First-principles data

At the HSE06 ΔSCF on r2SCAN geometries level, a complex of F substituting for O and N substituting for O in monoclinic zirconium dioxide (space group P2$_1$/c) (charge 0, on the O site with 3 Zr at 2.05 to 2.16 Å and the O site with 4 Zr at 2.15 to 2.27 Å, atom: Zr with 5 O at 2.06 to 2.26 Å, 1 N at 2.12 Å and 1 F at 2.32 Å, 2.1 Å from the defect) (remark: such values missed their lab check, which had only other elements) shows a Zr 3d BE shift vs. pristine crystal of -0.31 eV.
According to PBEsol ΔSCF on r2SCAN geometries, F substituting for O in HfZrO$_4$ (HZO) (space group Pc) (polar orthorhombic phase, Hf and Zr in alternate (001) planes, charge -1, on the O site with 2 Zr at 2.03 to 2.16 Å and 1 Hf at 2.13 Å, atom: Zr with 6 O at 2.09 to 2.51 Å and 1 F at 2.21 Å, 2.2 Å from the defect) (remark: such values missed their lab check, which had only other elements) has a Zr 3d BE shift vs. pristine crystal of -1.45 eV.
At the HSE06 ΔSCF level, a Zr atom (bonded to 7 O at 2.02 to 2.31 Å; 2.2 Å from the defect's centre; 6.3 Å into the orthorhombic Hf0.5Zr0.5O2 from the interface) at an O vacancy (charge +2; 5.7 Å into the orthorhombic Hf0.5Zr0.5O2 from the interface) in a stack of o-Hf$_{0.5}$Zr$_{0.5}$O$_2$(100)/a-SiO$_2$ heterostructure (remark: atoms' shifts narrowly missed their lab check; one small model of the interface; the alloy is an ordered stand-in; atoms move off their sites; the defect has rebonded away from its first site) shows a core-level Zr 3d binding-energy shift (relative to the mean line inside the orthorhombic Hf0.5Zr0.5O2 without the defect) of 0.47 eV.